Within optB88-vdW//rev-vdW-DF2, Hf(HN(CH3)2)(N(CH3)2)CpN adsorbed on Hf/N-terminated HfN(100) (remark: the same calculation in rev-vdW-DF2 missed its lab check; some starts fell apart, so it may be short-lived) is found to have an E_f (vs. Hf(s), CH4(g), NH3(g), H2(g)) of 4.00 eV.
SiFI adsorbed on Co/Si-terminated CoSi2(110) was studied in optB88-vdW//rev-vdW-DF2 (remark: the same calculation in rev-vdW-DF2 missed its lab check), where its E_form using HF, SiH4, HI and H2 gases as references equals -2.88 eV.
Within optB88-vdW//rev-vdW-DF2, CHOH on Ir(111) with 1.9 hfac nm⁻² preadsorbed (1.61 nm² cell, hfac: hexafluoroacetylacetonate) (remark: the same calculation in rev-vdW-DF2 missed its lab check on clean surfaces) is found to have a formation energy (gas-phase references: CH4, H2O, H2) of 0.83 eV.
O_i near the SiO2/Al0.25Ga0.75N interfaces (polar faces of Al0.25Ga0.75N) (0.5 Å into the amorphous SiO2 from interface 2, the N face, (000-1), of Al0.25Ga0.75N against SiO2, bonded to 1 Ga + 1 Si at charge +2, bonded to 1 Ga + 1 Si at charge -2, Fermi level at the VBM of Al0.25Ga0.75N, against O2 molecules) was studied in HSE06 (remark: one site in one model; includes a wider rearrangement of the stack; the defect moves or rebonds away from this site; not converged with the cell's size; not checked against measurements), where its formation energy for a defect charge of +2 equals -1.29 eV.
W_Hf defect near the interface between amorphous HfO2 and the amorphous SiO2 beneath it (0.3 Å into the amorphous HfO2 from interface 2, at a site bonded to 7 O, Fermi level at the VBM of amorphous HfO2, against bcc W and hcp Hf) was studied in HSE06 (remark: one site in one model; includes a wider rearrangement of the stack; not converged with the cell's size; a hybrid's energy for a metal is a doubtful reference; not checked against measurements), where its formation energy for a defect charge of -2 equals 14.51 eV, its formation energy for a defect charge of -3 equals 18.87 eV and its formation energy for a defect charge of -4 equals 24.37 eV.
Within HSE06, an O vacancy near the interface of Al2O3 on As-terminated In0.5Ga0.5As(001) (1.8 Å into the amorphous Al2O3 from interface 1, the upper As-terminated (001) face of In0.5Ga0.5As against Al2O3, at a site bonded to 4 Al, Fermi level at the VBM of In0.5Ga0.5As, against O2 molecules) (remark: one site in one model; not checked against measurements) is found to have a formation energy for a defect charge of 0 of 6.22 eV, a formation energy for a defect charge of -1 of 7.45 eV and a formation energy for a defect charge of -2 of 8.35 eV.
CHCHCCHCCHCH adsorbed on the Al/Cu-terminated (001) surface of η2-CuAl, indexed with b < c < a was studied in rev-vdW-DF2 (remark: this method missed its lab check), where its formation energy relative to CH4(g) and H2(g) equals 8.30 eV.
Within RPBE//rev-vdW-DF2, Ni(tmeda) adsorbed on Ni/Si-terminated NiSi(010) (axes b < a < c) (tmeda: tetramethylethylenediamine) (remark: the same calculation in rev-vdW-DF2 missed its lab check) is found to have an E_f (vs. Ni(s), CH4(g), NH3(g), H2(g)) of 6.68 eV.
Ni(CH3CH(CH3)NCHCHNC(CH3)CH3) on the Al-terminated Ni2Al3(10-11) surface was studied in optB88-vdW//rev-vdW-DF2 (remark: the same calculation in rev-vdW-DF2 missed its lab check), where its E_f (vs. Ni(s), CH4(g), NH3(g), H2(g)) equals 4.91 eV.
interstitial O near the Ge(001)/GeO2 interface (d = 1.2 Å into Ge, interface 1, q = 0: bonded to 2 Ge, q = -2: bonded to 2 Ge, EF at VBM of Ge, referenced to O2 molecules) was studied in HISS (remark: one site in one model; its rebonding leaves an atom further out short of a bond; not converged with the cell's size; its depth differs with its charge; not checked against measurements), where its formation energy for a defect charge of -2 equals 0.55 eV.
C on Si's site near the interface of nitrided SiO2 on the polar faces of 4H-SiC (0.9 Å into the amorphous SiO2 from interface 2, the C face, (000-1), of 4H-SiC against nitrided SiO2, at a site bonded to 1 C + 3 O, Fermi level at the VBM of 4H-SiC, against graphite and Si) was studied in HSE06 (remark: one site in one model; includes a wider rearrangement of the stack; its depth differs with its charge; not checked against measurements), where its formation energy for a defect charge of -2 equals 11.91 eV.
Within r2SCAN+rVV10//rev-vdW-DF2, additional O atom adsorbed on the Si-terminated (112) surface of tetragonal WSi2 carrying 14.5 preadsorbed O per nm² (surface cell area 1.24 nm²) (remark: the same calculation in rev-vdW-DF2 missed its lab check on clean surfaces; the surface itself rearranges; the layer rearranges into a higher form than its reference, and a lower one may exist; the layer has a lower arrangement that the search missed; may include a further rebuilding of the surface) is found to have a formation energy relative to H2O(g) and H2(g) of -1.47 eV and a coverage-induced change in adsorption energy from the clean surface (positive if weaker) of -0.40 eV.
Within RPBE//rev-vdW-DF2, H adatom on the Ni-terminated (100) facet of δ-Ni2Si, with lattice parameters b < a < c and 5.7 SiCl per nm² preadsorbed (surface cell area 1.05 nm²) (remark: the same calculation in rev-vdW-DF2 missed its lab check on clean surfaces) is found to have an energy of formation from H2(g) of -0.06 eV and a coverage-induced change in adsorption energy from the clean surface (positive if weaker) of 0.12 eV.
Within r2SCAN+rVV10//rev-vdW-DF2, adsorbed CH3CH2CHC on θ-CuAl2(101) with mixed Al/Cu termination (remark: the same calculation in rev-vdW-DF2 missed its lab check) is found to have a formation energy relative to CH4(g) and H2(g) of 4.21 eV.
O_i near the SiO2/GaN interfaces (polar faces of GaN) (0.1 Å into the GaN from interface 1, the Ga face, (0001), of GaN against SiO2, bonded to 2 Si at charge 0, bonded to 2 Ga at charge -2, Fermi level at the VBM of GaN, against O2 molecules) was studied in r2SCAN (remark: one site in one model; not checked against measurements), where its formation energy for a defect charge of -1 equals 1.33 eV and its formation energy for a defect charge of -2 equals 2.95 eV.
Ga vacancy point defect near the junction of GaN(0001) and Al0.25Ga0.75N lattice-coherent with it in the plane (3.6 Å into GaN from interface 1, Ga-face (0001) GaN against Al0.25Ga0.75N, site bonded to 4 N, EF at the GaN VBM, μ_Ga from α-Ga) was studied in HSE06 (remark: one site in one model; the defect moves or rebonds away from this site; includes a wider rearrangement of the stack; a hybrid's energy for a metal is a doubtful reference; not checked against measurements), where its formation energy for a defect charge of +4 equals 5.11 eV.